Simulation summary

Crystal & Symmetry & Method & Remark & Result \\
\hline
Cu2Ge2Sr & I4/mmm, no. 139 & DFT (r2SCAN) & metallic, and in good metals electrons carry most of the heat & electron thermal conductivity ke at 300 K (WF law) 66 W m⁻¹ K⁻¹; B/G 1.68; longitudinal acoustic velocity 4.72 km/s; speed of sound (transverse waves) 2.72 km/s; vm 3.02 km/s; TD 340 K; minimum lattice thermal conductivity κ_min 0.81 W m⁻¹ K⁻¹ \\
Ba2BiO11PV2 & P2_1/c, no. 14 & hybrid DFT (HSE06) & - & theoretical min. direct gap 4.55 eV; theoretical E_gap with SO coupling 4.26 eV; theoretical spin-orbit-corrected direct band-gap energy 4.26 eV \\
C7H13NO2 & P-1, no. 2 & r2SCAN+rVV10 & - & formation energy relative to the convex hull 72 meV atom⁻¹; E_coh 4.48 eV per atom; density ρ 1.39 g/cm3 \\
FeRu4Al5 & P4/mmm & DFT (r2SCAN) & - & ħω_p 4.87 eV; root mean square (RMS) electron velocity on the Fermi surface 4.79 ×10⁵ m/s; product of electrical resistivity ρ and carrier mean free path λ 11.5 ×10⁻¹⁶ Ω m²; lowest Drude plasma frequency 3.54 eV; largest principal plasma frequency 5.42 eV; best-axis ρλ 9.16 ×10⁻¹⁶ Ω m² \\
monoclinic potassium hexafluoroyttrate & - & r2SCAN shifted to the HSE06 gap & - & threshold energy for direct absorption of 1 per micrometer 8.90 eV; theoretical E_onset − Eg 0.16 eV; threshold energy for direct absorption of 10 per micrometer 9.60 eV; optical absorption coefficient for vertical transitions at a wavelength of 589 nm 0.00 per μm; ideal solar cell efficiency for a 0.5 μm thick absorber with direct absorption only 0.0 % \\
PSi2Sr5 & I4/mcm, no. 140 & DFT (r2SCAN) & - & B0 37 GPa \\
As4HfNi4TiZr & Pm, no. 6 & DFT (r2SCAN) & - & G 74.0 GPa; E-modulus 190 GPa; Poisson's ratio 0.29; density ρ 8.35 g/cm3; bulk modulus of elasticity 148 GPa; universal anisotropic index 0.09 \\
ClHgLaO2 & P2_1/m, no. 11 & DFT (r2SCAN) & - & principal component of the electric field gradient at the lanthanum site -17.7 ×10²¹ V/m²; La quadrupolar asymmetry parameter ηQ 0.10; magnitude of the La quadrupole coupling constant 88.4 MHz; max. NQR freq. (La) 18.9 MHz; principal component of the electric field gradient at the chlorine site 3.26 ×10²¹ V/m²; Cl quadrupolar asymmetry parameter ηQ 0.65 \\
CuNbZn & P2_1/m, no. 11 & DFT (r2SCAN) & - & L* 80; colour parameter a* 1; b* 2; chroma (C*ab) 2 \\
Pd3Ge2 & Cmcm & DFT (r2SCAN) & - & optical absorption per unit volume of a small spherical particle in water between 400 and 700 nm 18 μm²/μm³; optical absorption per unit volume of a small spherical particle in water between 700 and 1350 nm 5.0 μm²/μm³ \\
LaRh4Sn6 & I-42m, no. 121 & DFT (r2SCAN) & - & cell volume per atom 21.6 A^3/atom \\
Ag2In2MgPd2Zr & P-4m2, no. 115 & DFT (r2SCAN) & - & bandwidth of hyperbolic dispersion 0.00 eV; interband ε2 averaged over 800–2500 nm 37 \\